Calculations on In5Sc4Y in P4/mmm, no. 123 with DFT-r2SCAN yield a nearest-neighbour Sc–In distance of 3.13 angstrom and a shortest Y–Y bond length of 3.26 angstrom. With r²SCAN+U+rVV10, we obtain for NiFeCl5 in C2/c a nearest-neighbour Fe–Cl distance of 2.21 angstrom and a nearest-neighbour Ni–Cl distance of 2.35 angstrom. Calculations on Ni3Pt in I4/mmm with DFT-r2SCAN yield a shortest Ni–Ni bond length of 2.56 angstrom and a nearest-neighbour Ni–Pt distance of 2.56 angstrom. With r²SCAN+rVV10, we obtain for CaBaAsI in R3m, no. 160 a nearest-neighbour Ca–As distance of 2.97 angstrom, a nearest-neighbour Ba–As distance of 3.19 angstrom and a nearest-neighbour Ca–I distance of 3.43 angstrom. Calculations on NpKCs2Cl6 in R-3m, no. 166 with r²SCAN+rVV10 yield a nearest-neighbour Np–Cl distance of 2.71 angstrom, a nearest-neighbour K–Cl distance of 2.93 angstrom and a nearest-neighbour Cs–Cl distance of 3.83 angstrom. With r²SCAN+U, we obtain for Ba3ScTi2O8 in P-3m1 a nearest-neighbour Ti–O distance of 1.78 angstrom, a nearest-neighbour Sc–O distance of 2.14 angstrom and a nearest-neighbour Ba–O distance of 2.47 angstrom. Calculations on La2O5Se in Pc, no. 7 with DFT-r2SCAN yield a nearest-neighbour Se–O distance of 1.69 angstrom and a nearest-neighbour La–O distance of 2.08 angstrom. With DFT-r2SCAN, we obtain for OsBa2LiN4 in P2_1/m, no. 11 a nearest-neighbour Os–N distance of 1.79 angstrom, a nearest-neighbour Li–N distance of 1.93 angstrom and a nearest-neighbour Ba–N distance of 2.77 angstrom.